With HSE06 + SOC, we obtain for p-type conduction in Ba$_{2}$GaGeN [No. 11] a thermoelectric power at room temperature and a carrier density of 1e+18 cm⁻³ of 487 μV K⁻¹, a thermoelectric power at room temperature and a carrier density of 1e+19 cm⁻³ of 291 μV K⁻¹, a thermoelectric power at room temperature and a carrier density of 1e+20 cm⁻³ of 108 μV K⁻¹ and a thermoelectric power at room temperature and a carrier density of 1e+21 cm⁻³ of 27 μV K⁻¹.
Calculations on CsHS$_{2}$O$_{7}$ [No. 2] with r2SCAN meta-GGA (remark: without LO-TO splitting) yield an ω$_{max}$(Γ) of 2804 cm⁻¹.
Calculations on magnesium selenide [No. 160] with r2SCAN+rVV10 and r2SCAN yield an elastic modulus c$_{11}$ of 75.9 GPa, an elastic modulus c$_{12}$ of 42.5 GPa, an elastic modulus c$_{13}$ of 35.4 GPa, an elastic modulus c$_{33}$ of 80.1 GPa, an elastic modulus c$_{44}$ of 15.1 GPa and an elastic modulus c$_{14}$ of 2.6 GPa.
With r2SCAN meta-GGA, we obtain for Cu$_{2}$ZnSiSeS$_{3}$ [No. 8] (at 600 K) a single-grain lattice thermal conductivity κ$_{l}$ (a axis, 100 nm grain) of 1.8 W/(m K), a single-grain lattice thermal conductivity κ$_{l}$ (b axis, 100 nm grain) of 1.7 W/(m K) and a lattice thermal conductivity along the c axis within a single 100 nm grain of 1.6 W/(m K).
Calculations on Y$_{2}$ScInS$_{6}$ [No. 146] with r2SCAN meta-GGA yield a square of the largest thickness-shear coupling factor k of 1.1 %, a highest transverse thin-film piezoelectric coefficient e$_{31}$,f of 0.22 C m⁻² and an energy-harvesting figure of merit FOM_max of 0.3 GPa.
With r2SCAN + SOC, we obtain for CdZnTe$_{2}$ [No. 122] a thermoelectric power of the undoped crystal parallel to the a axis at 900 K of -441 μV K⁻¹ and an intrinsic Seebeck coefficient along the c axis at 900 K of -435 μV K⁻¹.
Calculations on Ag$_{3}$NbSe$_{4}$ [No. 215] with r2SCAN+rVV10 (remark: without LO-TO splitting) yield an ω$_{max}$(Γ) of 281 cm⁻¹.
With r2SCAN+rVV10, we obtain for Sn2TeSe3 [Pm] (at 600 K) a wavenumber below which modes carry 50% of the heat in a polycrystal with 100 nm grains of 50 cm⁻¹ and a wavenumber below which modes carry 90% of the heat in a polycrystal with 100 nm grains of 95 cm⁻¹.
With r2SCAN+rVV10, we obtain for PbSb$_{2}$Te$_{4}$ [No. 166] an E_above_hull of 7 meV atom⁻¹, a cohesive energy of 2.90 eV atom⁻¹, a mass per unit volume of 6.87 g cm⁻³ and a ΔE$_{f}$ with SOC of -0.196 eV atom⁻¹.
With r2SCAN+U, we obtain for CaNi$_{3}$(P$_{2}$O$_{7}$)$_{2}$ [No. 14] an averaged Ca self-IFC of 79 N/m, an averaged Ni self-IFC of 186 N/m, an averaged P self-IFC of 1026 N/m and an averaged O self-IFC of 369 N/m.
With r2SCAN meta-GGA, we obtain for BaLa2In2O7 [P42/mnm] an average vibrational frequency of the barium atoms of 91 cm⁻¹, an average vibrational frequency of the lanthanum atoms of 134 cm⁻¹, an average vibrational frequency of the indium atoms of 185 cm⁻¹ and an average vibrational frequency of the oxygen atoms of 347 cm⁻¹.
Calculations on Mo$_{2}$RhPt [No. 25] with PBEsol + SOC yield a ρ (I ∥ a) at room temperature of 9.1 μΩ-cm, an electrical resistivity along the b axis at room temperature of 11 μΩ-cm and a c-axis resistivity at room temperature of 14 μΩ-cm.